r²SCAN predicts that tetragonal Ag3Hg2In3Te8 (P-4) has a mean atomic volume of 34 Å^3/atom.

PBEsol predicts that a (10-10)-oriented surface of trigonal Pt3Bi4Te2 (P31m) (12.2 Å film) has a density of states within about 0.2 eV of the Fermi energy of 0.472 states/eV per atom.

HSE06 gives the V_{Mn}^{0} defect in cubic MnHfF6 (Fm-3m) (32-atom cell, from the pure elements) (remark: doubtful: it includes the strain energy of another functional's geometry) a ΔEf of 10.3 eV.

vdW-DF2 gives rhombohedral Ni2CuAl4 (R3m) a calculated Eg of 0.0 eV.

MACE-MPA-0 (machine-learned potential) gives Te substituting for Si in C40 CrSi2 (P6222) (1 in 18) a substitution energy of 3.6 eV.

rev-vdW-DF2 gives a neutral Se vacancy (next to 2 Sn and 1 Ta) in ZrTaSn2Se8 (P2/m) (36-atom cell) a density of states within about 0.4 eV of the Fermi energy of 0.218 states/eV per atom.

PBEsol gives hexagonal CdSnS2 (P63mc) a hole effective mass mh* harmonically averaged over directions of 0.916 m_e, a Hill shear modulus of 10.99 GPa, a Hill Young's modulus EH of 30.25 GPa, a C11 of 51.13 GPa and a C12 of 35.69 GPa.

PBEsol gives a (110)-oriented surface of cubic ZnInSn (F-43m) (9.3 Å film) (remark: doubtful) a density of states within about 0.2 eV of the Fermi energy of 0.499 states/eV per atom.

rVV10 predicts that the Sc_{Nb} defect in 2H-NbS2 (P63/mmc) (25% Sc) has a density of states within about 0.4 eV of the Fermi energy of 0.724 states/eV per atom.

PBEsol predicts that a (110)-oriented surface of cubic HfPtCuIn (F-43m) (6.8 Å film) (remark: doubtful) has a density of states within about 0.2 eV of the Fermi energy of 0.673 states/eV per atom.

PBEsol gives orthorhombic AuAg4In7 (Amm2) a density of states within about 0.4 eV of the Fermi energy of 0.373 states/eV per atom.

PBEsol gives a (10-11)-oriented surface of rhombohedral Ir2Ni3 (R-3m) (9.1 Å film) a surface energy γ of 2.8 J/m2.

PBEsol predicts that the Fe_{Co} defect in rhombohedral Sc2Ru3Co (R-3m) (1 in 4) has a substitution energy of 0.1 eV.

r²SCAN gives a (10-10)-oriented surface of rhombohedral Pd5Sn (R32) (5.5 Å film) a mean nearest-neighbour distance of 2.690 Å, a slab thickness between the outermost nuclei of 4.154 Å and a shortest interatomic contact of 2.620 Å.

PBEsol predicts that the Sr_{Hf} defect in cubic Hf3Zn3N (Fd-3m) (1 in 12) has a substitution energy of 2.4 eV.

SevenNet-l3i5+D3(BJ) (machine-learned potential) predicts that SnP2O6F2 (P-3) has a compression modulus of 22 GPa.

r2SCAN+rVV10 predicts that a (11-20)-oriented surface of rhombohedral LiCrSe2 (R-3m) (11.0 Å film) has a largest local spin magnetic moment μ_spin of 3.099 μ_B.

r²SCAN predicts that a (100)-oriented surface of tetragonal CaZn2GaSi (I-4m2) (8.0 Å film) has a surface energy γ of 0.8 J/m2.

PET-OMat-S (machine-learned potential) predicts that the Y_{Hf} defect (site 4 of 4) in rhombohedral Hf7C3 (R-3m) (1 in 28) has a substitution energy of 1.0 eV.

r2SCAN+D4 gives a (010)-oriented surface of monoclinic SrSO3 (P21/m) (10.5 Å film) a valence band maximum below the vacuum level of 6.0 eV.

PBEsol gives a (010)-oriented surface of orthorhombic VNbO4 (Pbcn) (5.7 Å film) a density of states within about 0.2 eV of the Fermi energy of 0.341 states/eV per atom, a spin polarization near the Fermi level of 68.28 % and a largest local spin magnetic moment μ_spin of 1.234 μ_B.

r²SCAN predicts that Ba3ZnO4 (R-3c) has a lattice constant a of 7.905 Å and a c-axis length of 16.53 Å.

LDA predicts that a (0001) film of Ag3Ga2 (about 11 Å thick, with Sn for the outermost Ga) (remark: doubtful: the cells may differ in a second way, such as a distortion that only some of them made, so their differences needn't come from the stated change) has a density of states within about 0.2 eV of the Fermi energy of 0.360 states/eV per atom.

r²SCAN predicts that a (100)-oriented surface of MoSi2-type Au2Al (11.7 Å film) has a WF of 4.6 eV.